Task: estimate the ωB97M-V/SMD//B3LYP-D4 result for the second transition state in the aqueous cleavage of the Si-Si bond of Si(SiH3)F2-SiH3 (a cluster model of silicon) by H3PO4 (3 further explicit waters, etchant at 1 mol/L, associative path; at this point: Si-Si breaks and 2 H transfers).
Answer: Wiberg bond order (WBO) of the silicon–silicon bond to the leaving group 0.32, IAO partial charge of the central Si 1.49 e and intrinsic atomic orbital (IAO) charge of the departing silicon -0.12 e

Task: estimate the ωB97M-V/SMD//B3LYP-D4 result for the second transition state in the aqueous cleavage of the Si-Si bond of SiF3-Si(SiH3)3 (a cluster model of silicon) by water (3 further explicit waters, in pure water, associative path; at this point: Si-Si breaks).
Answer: Wiberg bond order (WBO) of the silicon–silicon bond to the leaving group 0.22, IAO partial charge of the central Si 2.02 e and intrinsic atomic orbital (IAO) charge of the departing silicon -0.53 e

Task: estimate the ωB97M-V/SMD//B3LYP-D4 result for the first intermediate in the aqueous cleavage of the Si-Si bond of SiF2-Si on an edge of a ten-atom cage cut from silicon and capped with H, as on a (100) face (a cluster model of silicon) by F⁻ (3 further explicit waters, etchant at 1 mol/L, associative path; at this point: adduct).
Answer: Wiberg bond order (WBO) of the silicon–silicon bond to the leaving group 0.89, IAO partial charge of the central Si 1.25 e and intrinsic atomic orbital (IAO) charge of the departing silicon -0.04 e

Q: What does ωB97M-V/SMD//B3LYP-D4 give for the first intermediate in the aqueous cleavage of the Si-Si bond of SiH3-SiH3 (a cluster model of silicon) by OH⁻ (3 further explicit waters, etchant at 1 mol/L, associative path; at this point: adduct)?
A: The Wiberg bond order (WBO) of the silicon–silicon bond to the leaving group is 0.96, the IAO partial charge of the central Si is 0.54 e, the intrinsic atomic orbital (IAO) charge of the departing silicon is 0.31 e and the Wiberg bond order of the new Si–O bond is 0.35.

Q: What does ωB97M-V/SMD//B3LYP-D4 give for SiF3-Si(SiH3)3 in water (unreacted, with the bond to be attacked shown as a dash)?
A: The Wiberg bond order (WBO) of the silicon–silicon bond to the leaving group is 0.93, the IAO partial charge of the central Si is 1.72 e, the intrinsic atomic orbital (IAO) charge of the departing silicon is -0.29 e, the HOMO level is -10.088 eV and the lowest unoccupied molecular orbital (LUMO) energy (state may be diffuse) is 0.757 eV.

Q: What does ωB97M-V/SMD//B3LYP-D4 give for the intermediate in the aqueous cleavage of the Si-Si bond of SiH(SiH3)(OH)-SiH3 (a cluster model of silicon) by water (helped by H3PO4) (3 further explicit waters, etchant at 1 mol/L, associative path; at this point: adduct)?
A: The Wiberg bond order (WBO) of the silicon–silicon bond to the leaving group is 0.93, the IAO partial charge of the central Si is 0.82 e and the intrinsic atomic orbital (IAO) charge of the departing silicon is 0.30 e.

Q: What does ωB97M-V/SMD//B3LYP-D4 give for the transition state in the aqueous oxidation of the Si-Si bond of SiH2(SiH3)-SiH3 (a cluster model of silicon) by H2O2 with HF (3 further explicit waters, etchant at 1 mol/L, its parts already together, one-step oxidation; at this point: 2 Si-O bonds form, Si-Si breaks, O-O breaks and 2 H transfers)?
A: The Wiberg bond order (WBO) of the silicon–silicon bond to the leaving group is 0.73, the IAO partial charge of the central Si is 0.17 e, the intrinsic atomic orbital (IAO) charge of the departing silicon is 0.63 e and the WBI(Si–O, forming) is 0.16.

Task: estimate the ωB97M-V/SMD//B3LYP-D4 result for the second transition state in the aqueous cleavage of the Si-Si bond of Si(OH)F2-SiH3 (a cluster model of silicon) by HF2⁻ (3 further explicit waters, etchant at 1 mol/L, associative path; at this point: Si-F forms and 3 H transfers).
Answer: Wiberg bond order (WBO) of the silicon–silicon bond to the leaving group 0.85, IAO partial charge of the central Si 1.63 e, intrinsic atomic orbital (IAO) charge of the departing silicon 0.26 e and WBI(Si–F, forming) 0.21

Task: estimate the ωB97M-V/SMD//B3LYP-D4 result for the intermediate in the aqueous cleavage of the Si-Si bond of SiH2(OH)-SiH2CH3 (a cluster model of carbon-doped silicon) by HF (3 further explicit waters, etchant at 1 mol/L, associative path; at this point: adduct).
Answer: Wiberg bond order (WBO) of the silicon–silicon bond to the leaving group 0.94, IAO partial charge of the central Si 0.88 e, intrinsic atomic orbital (IAO) charge of the departing silicon 0.54 e and Wiberg bond order of the new Si–F bond 0.33

Task: estimate the ωB97M-V/SMD//B3LYP-D4 result for the first transition state in the aqueous cleavage of the Si-Si bond of Si(GeH3)2(OH)-SiH3 (a cluster model of SiGe) by HF2⁻ (3 further explicit waters, etchant at 1 mol/L, associative path; at this point: Si-F forms and 2 H transfers).
Answer: Wiberg bond order (WBO) of the silicon–silicon bond to the leaving group 0.93, IAO partial charge of the central Si 0.73 e, intrinsic atomic orbital (IAO) charge of the departing silicon 0.36 e and WBI(Si–F, forming) 0.20

Task: estimate the ωB97M-V/SMD//B3LYP-D4 result for the first transition state in the aqueous cleavage of the Si-Si bond of SiH(SiH3)2-SiH3 (a cluster model of silicon) by NH2O⁻ (3 further explicit waters, etchant at 1 mol/L, associative path; at this point: Si-O forms).
Answer: Wiberg bond order (WBO) of the silicon–silicon bond to the leaving group 0.91, IAO partial charge of the central Si 0.14 e, intrinsic atomic orbital (IAO) charge of the departing silicon 0.29 e and WBI(Si–O, forming) 0.14

Q: What does ωB97M-V/SMD//B3LYP-D4 give for the first transition state in the aqueous cleavage of the Si-Si bond of Si(SiH3)(OH)2-SiH3 (a cluster model of silicon) by HO2⁻ (keeping its O-O bond) (3 further explicit waters, etchant at 1 mol/L, associative path; at this point: Si-O forms)?
A: The Wiberg bond order (WBO) of the silicon–silicon bond to the leaving group is 0.92, the IAO partial charge of the central Si is 1.10 e, the intrinsic atomic orbital (IAO) charge of the departing silicon is 0.31 e and the WBI(Si–O, forming) is 0.20.

Task: estimate the ωB97M-V/SMD//B3LYP-D4 result for the second transition state in the aqueous cleavage of the Si-Si bond of Si(OH)2F-SiH3 (a cluster model of silicon) by HF (3 further explicit waters, etchant at 1 mol/L, associative path; at this point: Si-Si breaks and 3 H transfers).
Answer: Wiberg bond order (WBO) of the silicon–silicon bond to the leaving group 0.18, IAO partial charge of the central Si 2.00 e and intrinsic atomic orbital (IAO) charge of the departing silicon -0.27 e

Task: estimate the ωB97M-V/SMD//B3LYP-D4 result for the second transition state in the aqueous oxidation of the Si-Si bond of SiH-Si across the dimer of a nine-atom cage cut from Si(100) and capped with H (a cluster model of silicon) by HO2⁻ (3 further explicit waters, etchant at 1 mol/L, multistep oxidation; at this point: Si-O forms, Si-Si breaks and O-O breaks).
Answer: Wiberg bond order (WBO) of the silicon–silicon bond to the leaving group 0.59, IAO partial charge of the central Si -0.06 e, intrinsic atomic orbital (IAO) charge of the departing silicon 0.46 e and WBI(Si–O, forming) 0.15

Q: What does ωB97M-V/SMD//B3LYP-D4 give for the second intermediate in the aqueous cleavage of the Si-Si bond of SiF3-SiH3 (a cluster model of silicon) by HF2⁻ (3 further explicit waters, etchant at 1 mol/L, associative path; at this point: adduct)?
A: The Wiberg bond order (WBO) of the silicon–silicon bond to the leaving group is 0.81, the IAO partial charge of the central Si is 1.71 e and the intrinsic atomic orbital (IAO) charge of the departing silicon is 0.18 e.

Task: estimate the ωB97M-V/SMD//B3LYP-D4 result for the first transition state in the aqueous oxidation of the Si-Si bond of SiH2(SiH3)-SiH3 (a cluster model of silicon) by ClO⁻ (3 further explicit waters, etchant at 1 mol/L, multistep oxidation; at this point: Si-O forms).
Answer: Wiberg bond order (WBO) of the silicon–silicon bond to the leaving group 1, IAO partial charge of the central Si 0.26 e, intrinsic atomic orbital (IAO) charge of the departing silicon 0.39 e and WBI(Si–O, forming) 0.13